Q: What does r²SCAN+rVV10 give for H2O adsorbed on a full inhibitor layer of butylphosphonic acid (bound by BuPO3H2 + OH* → PC4H10O3* + H2O; 5.6 per nm²) on Cu2O(100) with 5.6 bridging OH per nm² (a model of copper's native oxide) (1.43 nm² cell)?
A: The shortest H–C distance between the molecule and the surface (H in the molecule, C in the surface) is 2.51 Å and the Bader charge of the adsorbate is -0.01 e.

Q: What does r²SCAN+rVV10 give for H2 adsorbed on a full inhibitor layer of benzenethiol (bound by PhSH + NH2* → C6H5S* + NH3; 3.4 per nm²) on a-Si$_3$N$_4$ with 4.3 NH$_2$/nm² and 4.3 NH/nm² (lateral cell area: 1.16 nm²) (remark: one patch of a glass that a learned potential made; the slab has a lower form)?
A: The shortest H–C distance between the molecule and the surface (H in the molecule, C in the surface) is 2.84 Å and the Bader charge of the adsorbate is 0.00 e.